DFT results

Hg2Sb4O5Br4 (C2) by r2SCAN => density 5.48 g/cm³, cohesive energy 3.09 eV/atom
calcium platinum silicide (CaPtSi) (P2_1/c) by r2SCAN => density 7.33 g/cm³, energy above competing phases 23 meV/atom, cohesive energy 5.19 eV/atom, states at Fermi level 0.21 per eV per atom
uranium zirconium carbide (UZr2C3) (Immm) by r2SCAN => density 9.13 g/cm³, energy above competing phases 10 meV/atom, cohesive energy 7.38 eV/atom, states at Fermi level 0.54 per eV per atom
lithium nickel phosphide (Li2NiP) (P6_3/mmc) by PBE => density 3.32 g/cm³, energy above competing phases 8 meV/atom, cohesive energy 3.48 eV/atom, states at Fermi level 0.52 per eV per atom
radium beryllium chloride (RaBe2Cl6) (P1) by r2SCAN+rVV10 => density 3.66 g/cm³, energy above competing phases 10 meV/atom, cohesive energy 4.05 eV/atom
lithium barium bismuth telluride (LiBaBiTe) (P4/nmm) by r2SCAN+rVV10 => density 6.28 g/cm³, energy above competing phases -6 meV/atom, cohesive energy 3.51 eV/atom, states at Fermi level 0.12 per eV per atom
scandium nickel osmium hydride (ScNiOsH6) (F-43m) by r2SCAN => density 7.08 g/cm³, cohesive energy 3.65 eV/atom
SrSn4Ta4O15 (P-3m1) by r2SCAN => density 6.91 g/cm³, energy above competing phases 99 meV/atom, cohesive energy 6.24 eV/atom